Calculations on K2 O12 Pu3 Zn1 in P$\bar{1}$, #2 with r2SCAN+U yield an average Bader volume of K of 23.1 Å³, an average Bader volume of Zn of 8.5 Å³, an average Bader volume of Pu of 13.5 Å³ and an average Bader volume of O of 16.2 Å³.
With r2SCAN meta-GGA, we obtain for Ca1 Ge2 La1 in Amm2, #38 a ⟨q$_{Bader}$⟩(Ca) of 1.33 e, a ⟨q$_{Bader}$⟩(La) of 1.28 e and a ⟨q$_{Bader}$⟩(Ge) of -1.31 e.
With r2SCAN meta-GGA, we obtain for Ni3 Sb2 in Ibam, #72 an absorption cross section per particle volume (C$_{abs}$/V) for a small sphere immersed in water, 400 to 700 nm of 15 μm²/μm³ and an absorption cross section per particle volume (C$_{abs}$/V) for a small sphere immersed in water, 700 to 1350 nm of 4.1 μm²/μm³.
With r2SCAN+rVV10 shifted to the HSE06 gap, we obtain for Cl2 Si1 in C2/c, #15 a refractive index nearly perpendicular to (100) at a wavelength of 589 nm of 1.81, a b-axis refractive index at 589 nm of 1.81 and a refractive index (589 nm, 5° from c) of 1.83.
Calculations on As2 La1 Y1 in P4/mmm, #123 with r2SCAN+rVV10 yield an As 4p orbital occupancy per atom of 4.0 and a normalized first moment of the occupied As 4p projected density of states about E$_F$ of -1.92 eV.
Calculations on CaYbInS4 in Pnma with r2SCAN+rVV10 yield a magnitude of C$_Q$(In) of 112 MHz and a highest pure quadrupole resonance frequency of indium of 17.6 MHz.
With r2SCAN meta-GGA, we obtain for Ag8 Ca1 Pd4 in I4/mmm, #139 an Im ε$_{inter}$ at ħω = 3 eV of 8.5 and an Im ε$_{inter}$ at ħω = 5 eV of 3.6.
Calculations on B2 K1 Nb1 O6 in Pmn2$_1$, #31 with r2SCAN meta-GGA yield a distance to the convex hull of 10 meV atom⁻¹, an atomisation energy per atom of 6.37 eV per atom and a mass per unit volume of 3.06 g/cc.
With r2SCAN meta-GGA, we obtain for Sc2NiOs3 in R-3m an Im ε$_{inter}$ at ħω = 3 eV of 19 and an Im ε$_{inter}$ at ħω = 5 eV of 8.7.
Calculations on Ta6W5Ga in Immm with r2SCAN meta-GGA yield a B$_0$ of 243 GPa.
Calculations on PbAc2Si2S8 in Cc with r2SCAN+rVV10 yield a V/N of 25.9 Å³/atom.
With r2SCAN meta-GGA, we obtain for Cr4 Ge1 In1 N2 in P$\bar{6}$m2, #187 a R at λ = 450 nm of 50 %, a R at λ = 550 nm of 49 %, a R at λ = 633 nm of 51 % and a R at λ = 650 nm of 51 %.
With r2SCAN meta-GGA, we obtain for Au3 I1 K4 in R$\bar{3}$m, #166 a K 3p orbital occupancy per atom of 6.0, a K 3p-band center vs. VBM (occupied states) of -14.32 eV, an Au 5d orbital occupancy per atom of 9.9, an Au 5d-band center vs. VBM (occupied states) of -2.61 eV, an I 5p orbital occupancy per atom of 5.7 and an I 5p-band center vs. VBM (occupied states) of -3.04 eV.
Calculations on spinel CdGa$_2$O$_4$ with r2SCAN meta-GGA yield a conduction-band effective mass of 0.24 mₑ.
Calculations on Ca3 Mn2 N4 in C2/m, #12 with r2SCAN meta-GGA yield an elastic modulus c$_{11}$ of 174 GPa, an elastic modulus c$_{12}$ of 61.3 GPa, an elastic modulus c$_{13}$ of 62.0 GPa, an elastic modulus c$_{22}$ of 150 GPa, an elastic modulus c$_{23}$ of 34.3 GPa and an elastic modulus c$_{33}$ of 232 GPa.
Calculations on ordered Na$_{0.5}$Li$_{0.5}$O in P6$_3$/mmc, #194 with r2SCAN meta-GGA yield a dE_g/dP of 30.6 meV/GPa, a calculated V(dE_g/dV) of -2.11 eV, a calculated volume deformation potential of the minimum direct band gap of -2.11 eV and a hydrostatic bulk modulus of 69.1 GPa.
With r2SCAN shifted to the HSE06 gap, we obtain for Ca3 Cl2 O6 Se2 in C2, #5 a zero-frequency electronic refractive index of 1.79, an optical permittivity ε$_{opt}$ of 3.20, a refractive index at 589 nm of 1.81, a Δn (long-wavelength limit) of 0.113, a birefringence at a wavelength of 589 nm of 0.121 and an Abbe value of 43.
With r2SCAN+U, we obtain for F2 Fe1 O4 P1 Sr1 in P2$_1$/c, #14 a Néel temperature of 17 K, a mean-field ordering temperature of 102 K, a Weiss temperature of -122 K, a bandwidth of spin-wave excitations of 12 meV and a largest spin-wave velocity of 4.5 km s⁻¹.
Calculations on As4 Mg1 Pd6 in P$\bar{6}$m2, #187 with r2SCAN meta-GGA yield an average Bader volume of Mg of 6.8 Å³, an average Bader volume of Pd of 17.2 Å³ and an average Bader volume of As of 18.0 Å³.
With r2SCAN meta-GGA, we obtain for In3 O2 Sr9 in P$\bar{3}$m1, #164 a ⟨q$_{Bader}$⟩(Sr) of 1.23 e, a ⟨q$_{Bader}$⟩(In) of -2.48 e and a ⟨q$_{Bader}$⟩(O) of -1.56 e.
With r2SCAN+rVV10, we obtain for Ba2MnHfSe5 in Cmc21 a magnitude of the spin contribution to the manganese magnetic moment in the presence of SOC of 4.13 μB.
With r2SCAN meta-GGA, we obtain for Ca1 Pt3 in R$\bar{3}$m, #166 (remark: metallic, and in good metals electrons carry most of the heat) a bulk modulus divided by modulus of rigidity of 2.52, a v$_l$ of 4.23 km s⁻¹, a shear wave velocity of 2.15 km s⁻¹, an average acoustic velocity of 2.41 km s⁻¹, a Debye temperature θ$_D$ of 272 K and a minimum lattice thermal conductivity κ$_{min}$ of 0.68 W m⁻¹ K⁻¹.
Calculations on Ba1 Cl8 Nb1 Tl2 in P2/m, #10 with r2SCAN+rVV10 shifted to the HSE06 gap yield a calculated energy difference ΔE (absorption onset minus band gap) of 1.28 eV, an absorption threshold for vertical transitions at α = 10 μm⁻¹ of 3.31 eV, a coefficient of direct absorption for 589 nm light of 0.25 per μm and an ideal solar conversion efficiency of a 0.5 micron thick PV cell without phonon-assisted absorption of 4.2 %.
With r2SCAN meta-GGA, we obtain for Ca1 Ir2 Zr2 in I4/mmm, #139 a calculated SOC-corrected band gap of 0.00 eV.
With r2SCAN meta-GGA, we obtain for Cr1 Mo5 Si2 in P$\bar{4}$m2, #115 a Mo 4d orbital occupancy per atom of 5.3, a normalized first moment of the occupied Mo 4d projected density of states about E$_F$ of -3.14 eV, a Cr 3d orbital occupancy per atom of 5.2, a normalized first moment of the occupied Cr 3d projected density of states about E$_F$ of -2.34 eV, a Si 3p orbital occupancy per atom of 2.8 and a normalized first moment of the occupied Si 3p projected density of states about E$_F$ of -4.40 eV.
Calculations on Ba6 O18 W3 Y2 in R$\bar{3}$m, #166 with r2SCAN meta-GGA yield a m*$_{DOS}$ (electrons) of 6.7 mₑ, a conduction band effective density of states N$_c$ at 300 K of 4.3e+20 cm^-3, an energy separation between the two lowest conduction bands of 0.05 eV, a m$_h$* of 4.1 mₑ, a m*$_{DOS}$,h of 5.2 mₑ and an effective valence band density of states (300 K) of 3e+20 cm^-3.
With r2SCAN meta-GGA, we obtain for Cu3 Si1 in Cmcm, #63 a Cu 3d orbital occupancy per atom of 9.7, a normalized first moment of the occupied Cu 3d projected density of states about E$_F$ of -3.70 eV, a Si 3p orbital occupancy per atom of 3.5 and a normalized first moment of the occupied Si 3p projected density of states about E$_F$ of -4.55 eV.
With r2SCAN+rVV10, we obtain for alpha-V$_2$O$_5$ an elastic modulus c$_{44}$ of 42.4 GPa, an elastic modulus c$_{55}$ of 35.4 GPa and an elastic modulus c$_{66}$ of 45.3 GPa.
Calculations on Mg2PdAl in P63/mmc with r2SCAN meta-GGA yield a formation energy from the elements of -0.51 eV per atom.
With HSE06 hybrid DFT, we obtain for Ac1 Li2 O1 P1 in Cmcm, #63 a calculated direct gap E$_g$^dir of 0.95 eV, a calculated SOC-corrected band gap of 0.96 eV and a calculated E$_g$^dir (with SOC) of 0.96 eV.
Calculations on Pb2NpO5 in Immm with r2SCAN shifted to the HSE06 gap yield a zero-frequency electronic refractive index of 2.33, an optical permittivity ε$_{opt}$ of 5.42, a refractive index at 589 nm of 2.43, a Δn (long-wavelength limit) of 0.130, a birefringence at a wavelength of 589 nm of 0.141 and an Abbe value of 16.
Calculations on CrIr2 in Pnma with r2SCAN meta-GGA yield a V/N of 13.6 Å³/atom.